the Σ7 (111) twist grain boundary in fcc Au by r2SCAN → minimum Au–Au separation 2.73 Å